Computed values

DFT-PBEsol gives FeW [P4/nmm] (2 + 2 superlattice) (remark: not the ground state) a mean density of states in a window of roughly ±0.4 eV centred on E<sub>F</sub> of 0.971 states/eV per atom, a spin polarisation near the Fermi level of -7.41 %, a maximum site-projected spin moment of 1.734 μB, a ħω_p (directional average) of 4.750 eV, a Drude plasma frequency for light polarized in the basal plane of 4.741 eV and a Drude plasma frequency for light polarized along c of 4.769 eV.
DFT-PBE predicts that Mn<sub>6</sub>Zn<sub>2</sub>CN [P4/mmm] has a mean density of states in a window of roughly ±0.4 eV centred on E<sub>F</sub> of 0.949 states/eV per atom, a spin polarisation near the Fermi level of -23.09 % and a maximum site-projected spin moment of 1.849 μB.
DFT-PBE gives CaZrIr<sub>4</sub> intermetallic [F-43m] (1/1 SL) (remark: doubtful: it includes the strain energy of another functional's geometry) a ΔH<sub>f</sub> of -0.53 eV atom⁻¹.
PBE+D3(BJ) predicts that a sheet of WSe2 has an a-axis lattice constant of 3.283 angstrom, a mean nearest-neighbor separation of 2.537 angstrom and a thickness excluding van der Waals radii of 3.372 angstrom.